First-principles data

Calculations on the reaction Si-C + NH3 → Si-NH2 + H-C of one molecule with one Si-C bond in amorphous Si28B24N54C8H10 cell representing SiBCN with 8 at.% H (at one 1.77 Å bond picked for a low transition state and for a low product, with the attacked Si bonded to 2 N and 1 C, and the leaving C to 1 B and 2 Si at angles of 110° and 117° to the bond, at the transition state) with r2SCAN+rVV10 (remark: the glass is a bond-switching model; the attacked bond doesn't fully break) yield a net charge on the attacked Si by Bader partitioning of 3.00 e, a Bader charge on the leaving C atom of -2.46 e, a net atomic charge of the molecule's N from Bader analysis of -1.60 e and an atoms-in-molecules (AIM) net charge of the transferred hydrogen of 0.36 e.